{"compound": "delafossite AgAlO2", "space_group": "R-3m", "system": "+0.8% biaxial strain in the (10-10) plane", "method": "DFT-PBEsol", "lowest optical phonon frequency at Γ (imaginary shown as negative) [cm^-1]": 100.8, "mean electronic dielectric constant ε_∞": 6.038, "n_avg (long-wavelength limit, mean over directions)": 2.457}
{"compound": "galena (PbS)", "space_group": "Fm-3m, no. 225", "system": "-0.5% uniaxial strain parallel to [110]", "method": "DFT (LDA)", "lowest optical phonon frequency at Γ (imaginary shown as negative) [cm^-1]": 79.73}
{"compound": "PtSnTe₃S", "space_group": "P3m1, no. 156", "method": "HSE06+D3(BJ)", "lowest optical phonon frequency at Γ (imaginary shown as negative) [cm^-1]": 43.26}
{"compound": "Hf₂CoN", "space_group": "Cmcm, no. 63", "system": "-2.4% uniaxial strain parallel to [010]", "method": "PET-MAD-S 1.6 (machine-learned potential)", "lowest optical phonon frequency at Γ (imaginary shown as negative) [cm^-1]": 56.49}
{"compound": "InGa2P2Sb", "space_group": "Imm2", "system": "-0.75% uniaxial strain along [010]", "method": "DFT-HSE06", "lowest optical phonon frequency at Γ (imaginary shown as negative) [cm^-1]": 53.45}
{"compound": "ordered Ta₀.₇₅Nb₀.₂₅Pd₂", "space_group": "C2/m, no. 12", "method": "PET-OMat-S (machine-learned potential)", "lowest optical phonon frequency at Γ (imaginary shown as negative) [cm^-1]": 91.16}
{"compound": "1T-PtS₂", "system": "[1-100], [0001] shear strain component = +1.12%", "method": "r2SCAN+D3(BJ)", "lowest optical phonon frequency at Γ (imaginary shown as negative) [cm^-1]": 306.2}
{"compound": "Sr₂NH", "space_group": "P-3m1, no. 164", "method": "DFT-PBEsol", "lowest optical phonon frequency at Γ (imaginary shown as negative) [cm^-1]": 112.7}
{"compound": "WC-type ZrSe", "method": "DFT-r2SCAN", "lowest optical phonon frequency at Γ (imaginary shown as negative) [cm^-1]": 227.2}
{"compound": "Ca3IrAl3Si2", "space_group": "P-62m", "method": "MACE-MPA-0 (machine-learned potential)", "lowest optical phonon frequency at Γ (imaginary shown as negative) [cm^-1]": 105.6}
{"compound": "CuHg₂ScSe₄", "space_group": "I-4, no. 82", "system": "at the lattice parameters of CuHg₂AlSe₄", "method": "DFT-r2SCAN", "lowest optical phonon frequency at Γ (imaginary shown as negative) [cm^-1]": 16.71}
{"compound": "Ba5Ta4O15", "space_group": "P-3m1", "system": "+3% biaxial strain in the (0001) plane, other dimensions held", "method": "DFT-r2SCAN", "lowest optical phonon frequency at Γ (imaginary shown as negative) [cm^-1]": 24.27, "mean electronic dielectric constant ε_∞": 4.304, "n_avg (long-wavelength limit, mean over directions)": 2.075, "n_e − n_o": -0.133}
{"compound": "Cs₄KCuO₂Te", "space_group": "P4/mmm, no. 123", "method": "r2SCAN+D4", "lowest optical phonon frequency at Γ (imaginary shown as negative) [cm^-1]": 21.63}
{"compound": "AgHfNbO₅", "space_group": "C2/c, no. 15", "system": "at the lattice parameters of AgHfVO₅", "method": "DFT-PBEsol", "lowest optical phonon frequency at Γ (imaginary shown as negative) [cm^-1]": -90.72, "mean electronic dielectric constant ε_∞": 4.561, "n_avg (long-wavelength limit, mean over directions)": 2.136}
{"compound": "AuAgIn", "space_group": "F-43m, no. 216", "method": "BEEF-vdW", "lowest optical phonon frequency at Γ (imaginary shown as negative) [cm^-1]": 90.23}
{"compound": "YMgLaAg", "space_group": "F-43m", "method": "DFT-PBEsol", "lowest optical phonon frequency at Γ (imaginary shown as negative) [cm^-1]": 65.07}
{"compound": "PbAgBi", "space_group": "P6₃mc, no. 186", "system": "at the lattice parameters of CdAgBi", "method": "PET-OMAD-S (machine-learned potential)", "lowest optical phonon frequency at Γ (imaginary shown as negative) [cm^-1]": 49.78}
{"compound": "Na₃PTe₄", "space_group": "I-43m, no. 217", "method": "SevenNet-l3i5 (machine-learned potential)", "lowest optical phonon frequency at Γ (imaginary shown as negative) [cm^-1]": 29.50}
{"compound": "La₂PtZn", "space_group": "Amm2, no. 38", "method": "DFT-HSE06", "lowest optical phonon frequency at Γ (imaginary shown as negative) [cm^-1]": 60.61}
{"compound": "MgScAgNi", "space_group": "F-43m, no. 216", "method": "SOGGA", "lowest optical phonon frequency at Γ (imaginary shown as negative) [cm^-1]": 97.42}
{"compound": "Zn4Hg2Se4TeS", "space_group": "Cm", "method": "DFT-PBEsol", "lowest optical phonon frequency at Γ (imaginary shown as negative) [cm^-1]": 16.63}
{"compound": "Ba₂SrMn₂O₈", "space_group": "R-3m, no. 166", "system": "(0001) biaxial strain, ε = -1.5%", "method": "MACE-MPA-0 (machine-learned potential)", "lowest optical phonon frequency at Γ (imaginary shown as negative) [cm^-1]": -83.93}
{"compound": "ordered Sr₀.₇₅Ca₀.₂₅F₂", "space_group": "I4/mmm, no. 139", "method": "DFT-r2SCAN", "lowest optical phonon frequency at Γ (imaginary shown as negative) [cm^-1]": 129.6}
{"compound": "CsAuMgTe2", "space_group": "Cmme", "system": "-1.5% biaxial strain in the (010) plane", "method": "DFT-PBEsol", "lowest optical phonon frequency at Γ (imaginary shown as negative) [cm^-1]": -26.21}
{"compound": "ZnRhF₆", "space_group": "R-3, no. 148", "system": "under biaxial strain of +2.4% in the (0001) plane, other dimensions fixed", "method": "SevenNet-0 (machine-learned potential)", "lowest optical phonon frequency at Γ (imaginary shown as negative) [cm^-1]": 91.52}
{"compound": "vacancy-ordered double perovskite Cs₂HfBr₆", "method": "DFT-PBEsol", "lowest optical phonon frequency at Γ (imaginary shown as negative) [cm^-1]": 30.02}
{"compound": "MgCdZn₂Se₄", "space_group": "I-42m, no. 121", "method": "DFT-r2SCAN", "lowest optical phonon frequency at Γ (imaginary shown as negative) [cm^-1]": 60.32, "lattice thermal conductivity at 300 K, averaged over x, y and z [W/(m K)]": 7.561, "phonon thermal conductivity perpendicular to the c-axis at 300 K [W/(m K)]": 7.782, "c-axis phonon thermal conductivity κ_ph at T = 300 K [W/(m K)]": 7.120, "directionally averaged lattice thermal conductivity at 300 K without isotope scattering [W/(m K)]": 7.836}
{"compound": "Ba2SrNAs", "space_group": "P4/mmm", "method": "optPBE-vdW", "lowest optical phonon frequency at Γ (imaginary shown as negative) [cm^-1]": -58.27}
{"compound": "NaHClBr", "space_group": "Cm, no. 8", "method": "PET-OMAD-S (machine-learned potential)", "lowest optical phonon frequency at Γ (imaginary shown as negative) [cm^-1]": 70.80}
{"compound": "La₂S₃", "space_group": "R-3c, no. 167", "method": "DFT-PBEsol", "lowest optical phonon frequency at Γ (imaginary shown as negative) [cm^-1]": 67.67, "lattice thermal conductivity at 300 K, averaged over x, y and z [W/(m K)]": 2.754, "phonon thermal conductivity perpendicular to the c-axis at 300 K [W/(m K)]": 2.869, "c-axis phonon thermal conductivity κ_ph at T = 300 K [W/(m K)]": 2.522, "directionally averaged lattice thermal conductivity at 300 K without isotope scattering [W/(m K)]": 2.756, "measured": "La2S3 (phase not stated): thermal conductivity 2.3 W/(m K) (293 K)"}
{"compound": "LaFClI", "space_group": "R3m, no. 160", "system": "under biaxial strain of +1.5% in the (0001) plane, other dimensions fixed", "method": "r2SCAN+D3(BJ)", "lowest optical phonon frequency at Γ (imaginary shown as negative) [cm^-1]": 77.17}
{"compound": "Mg₂LaAgF₈", "space_group": "I4/mmm, no. 139", "method": "PET-MAD-S 1.6 (machine-learned potential)", "lowest optical phonon frequency at Γ (imaginary shown as negative) [cm^-1]": -182.7}